First-principles data

At the DFT (r2SCAN) level, V_O with 2 added H near the a-HfO2/a-SiO2 interface (distance from interface 1 into the amorphous HfO2: 1.2 Å) (remark: one site in one model; a nearby site is lower; a lower state of another sort isn't counted; a lower structure may be missing; the passivant doesn't stay bonded at the defect; not checked against measurements) shows an interstitial-H binding energy (positive if bound) relative to 2 separate H_i 3.8 Å into amorphous HfO2, Fermi energy at the a-HfO2 VBM of -1.00 eV.

At the rev-vdW-DF2 level, the reaction CH4* → CH3* + H* on Si-terminated NbSi2(10-12) precovered with 3.9 Cl per nm² (1.53 nm² cell) (remark: this method missed its lab check on clean surfaces' barriers) shows an energy barrier for the surface reaction from the adsorbed initial state of 1.44 eV, an Ea,rev (from separately adsorbed products) of 1.56 eV, an ETS − E(gas-phase reactant) of 1.28 eV and a coverage-induced shift of the transition-state energy from its clean-surface value, both relative to the gas phase of 0.31 eV.

According to PBEsol ΔSCF on r2SCAN+rVV10 geometries, a Sn atom (in Cl3Sn; bonded to 3 Cl, and to Si of the surface) of reacted SnCl4 (split into Cl3Sn (on Si) and Cl (on Si)) on Si(100)-2×1 surface saturated with H–Si–Si–OH dimers, all oriented the same way within a row (adsorbate coverage of 0.85 per nm²) (remark: not checked against measurements; the surface is metastable, as it has a lower form; other products may be lower; less sure, as electrons probably drifted into a level that the hole pulls down) has a XPS chemical shift of Sn 3d5/2 vs. Sn bonded to 4 Cl in SnCl4(g) of -3.41 eV.

According to DFT (LDA), Hf0.5Zr0.5O2:(La,F) in the polar Pca2₁ phase, 12.5% cation-site La and 6.25% anion-site F (cell and ions relaxed to zero stress, single Hf14Zr14La4O60F4 SQS cell) has a mean static relative permittivity at constant strain of 23.9, an εa at fixed strain (static, long axis) of 20.6, a static dielectric constant along b at fixed strain of 24.8 and a clamped static relative permittivity along the polar axis c of 26.4.

At the DFT (r2SCAN) level, an O atom (neighbours Ga at 1.84 Å (which has 4 O), Zn at 2.03 Å (4 O), Zn at 2.09 Å (4 O), Zn at 2.17 Å (3 O); 2.99 Å from the defect) at an O vacancy holding one H (charge +1; as H on metal; the missing O was bonded to 1 Ga and 2 Zn; nearest metals Zn at 1.7 Å, Zn at 1.8 Å, Ga at 2.9 Å, Zn at 3.0 Å and Zn at 3.5 Å) in amorphous oxide of Ga and Zn in the atomic ratio 1:5 (remark: not checked against measurements; a learned potential made the glass; without the cell's charged background, about 0.2 eV higher per unit of positive charge; with the core hole its sign may differ) shows an initial-state O 1s core-level shift (CLS) from the mean O binding energy in the defect-free film of -0.02 eV and an O 1s BE shift (initial state only, same atom, defective minus pristine) of 0.39 eV.

According to optB88-vdW//rev-vdW-DF2, the decomposition of surface-bound HCOOH to surface-bound COOH and H on Ir(111) with 7.8 coadsorbed CO per nm² (lateral cell area: 1.03 nm²) (remark: not checked against measurements; the layer rearranges into a higher form than its reference, and a lower one may exist) has a surface reaction energy ΔE, each adsorbate in its own cell of -0.23 eV.

According to DFT (r2SCAN), the 12 Ga atoms in a-InGaZnO (In:Ga:Zn = 4:1:1) (pristine structure from quench run 7) (remark: such values missed their lab check; a learned potential made the glass) has an absolute gallium-71 quadrupolar coupling C_Q averaged over all gallium atoms of 15.7 MHz, a magnitude of the ⁷¹Ga quadrupole coupling constant C_Q averaged over the 9 atoms with 4 O nearest neighbors of 15.3 MHz and a magnitude of the ⁷¹Ga quadrupole coupling constant C_Q averaged over the 3 atoms with 5 O nearest neighbors of 16.9 MHz.

According to PBEsol on r2SCAN geometries, vacancy-mediated migration of Bi in tungsten silicide in I4/mmm (substituting for Si, as a complex with a vacant Si site) (remark: not checked against measurements; activation energies built on it missed their lab check) has a barrier to migration parallel to the (001) plane of 1.14 eV, an upper-bound activation energy for migration in three dimensions of 2.04 eV and a peak energy of the highest impurity–vacancy exchange step, measured from the most strongly bound impurity–vacancy pair of 0.53 eV.

At the rev-vdW-DF2 level, the splitting of surface-bound SiHCl3 into surface-bound SiHCl2 and Cl on the Ni/Si-terminated (111) face of NiSi already carrying 8.6 CO adsorbates per square nanometer (lateral cell area: 1.16 nm²) (remark: the barrier may be too high, as the path starts above the reactants' lowest state; the surface itself rearranges; the layer rearranges into a higher form than its reference, and a lower one may exist; further bonds break past the saddle) shows a dTS(Cl-Si), breaking bond of 2.83 Å, a modulus of the imaginary harmonic frequency of the transition structure on a rigid slab of 78 cm⁻¹, a net Bader charge on the adsorbate in the activated complex of -0.52 e and a ZPE correction to the forward barrier of -0.11 eV.

According to harmonic transition-state theory on RPBE//rev-vdW-DF2, the reaction HCHO* → CH2* + O* on Ru(0001) precovered with 2.9 tmm per nm² (1.02 nm² cell, tmm: trimethylenemethane) (remark: the reactant is unbound in this method, so this means little) has a log10(kf/s⁻¹) at 200 °C of 1.4, a log10(kf/s⁻¹) at 300 °C of 3.4 and a log10(kf/s⁻¹) at 400 °C of 4.9.

According to HSE06 ΔSCF on r2SCAN+rVV10 geometries, an N atom (in C6H18N3Zr; bonded to 2 C and Zr, and to Zr of the surface) of the adsorbed product of the step O-H* + Zr(NMe2)4 → O-Zr(NMe2)3* + HNMe2 on hydroxylated monoclinic ZrO2(001) surface (7.5 bridging OH/nm²) (adsorbate coverage of 0.93 per nm²) (remark: its lab check passed, but had no case like this; the product may have lower forms) has a N 1s core ionization energy (relative to the vacuum level of the surface with no adsorbate, calibrated using one experimental peak) of 402.91 eV.

According to LC-ωPBE-D3(BJ)/SMD//B3LYP-D4, the aqueous cleavage of the Al-N bond of AlCl2(H2O)-NH2 (a cluster model of AlN) by H3PO4 (3 further explicit waters, etchant at 1 mol/L, a path on which the metal first binds the new group) (remark: this method missed its lab check; includes the metal's uptake of water; the metal may hold too few waters) has a ΔG(separated reactants → reactant complex) at 25 °C of -23.6 kJ mol⁻¹, a first transition-state free energy referenced to the reactants at infinite separation (aluminum–oxygen bond formation, 25 °C) of 14.2 kJ mol⁻¹, a relative free energy ΔG of IM1 at 25 °C (bond still intact, new ligand other than water at the metal centre, separated reactants taken as zero) of -1.8 kJ mol⁻¹, a ΔG(TS2, 3 H transfers) vs. separated reactants at 25 °C of -1.4 kJ mol⁻¹, a second-intermediate free energy referenced to the free reactants (bond not yet broken, entering group other than water bonded to the metal, 25 °C) of -46.2 kJ mol⁻¹ and a G(TS3, Al-N breaking + H transfer) − G(separated reactants) at 25 °C of 20.0 kJ mol⁻¹.

According to DFT (r2SCAN), •Si≡(Ge,O,Si) dangling bond near the interface of the HfO2/SiO2/Si0.5Ge0.5(001) stack with the Si0.5Ge0.5 strained to Si (0.7 Å into the Si0.5Ge0.5 from interface 1, the upper (001) face of Si0.5Ge0.5 against SiO2, total charge 0, reaction: Si• + H2 → Si-H + H) (remark: one path at one site in one model; the same calculation in HSE06 missed its lab check) has a reaction energy from isolated reactants to isolated products of 1.12 eV.

According to rev-vdW-DF2, the band of the symmetric C-H stretch of CH3 bonded to C (mixed with the antisymmetric C-H stretch of CH2 bonded to two C; one mode per cell) at the reacting site after the step O-H* + Ru(EtCp)2 → O-Ru(EtCp)* + EtCpH on hydroxylated (0001) surface of α-Al2O3 at a bridging OH coverage of 15.3 nm⁻² (A_cell = 1.4 nm²) (remark: not checked against measurements; the product may have lower forms) has an IR band intensity per simulation cell (electric field along the surface normal) of 0.0 km/mol.

At the RPBE on r2SCAN geometries level, Ru substituting for Pd in dipalladium silicide in P-62m (lowest-energy inequivalent site) (remark: not checked against measurements) shows a heat of solution of ruthenium (references: bulk Ru and bulk Pd) of 0.73 eV.

According to ωB97M-V/SMD//B3LYP-D4, the aqueous cleavage of the Si-O bond of Si(OSiH3)2(O⁻)-OSiH3 (a cluster model of SiO2 in an alkali) by HF with H3O⁺ (3 further explicit waters, etchant at 1 mol/L, its parts already together, associative path) (remark: this method missed its lab check) has a ΔG‡(25 °C, largest rise from reactants or any earlier minimum) of 36.8 kJ mol⁻¹ and a decadic logarithm of the Eyring–Polanyi rate per bond in s⁻¹ at 25 °C with the pre-formed etchant complex at 1 mol dm⁻³ of 6.3.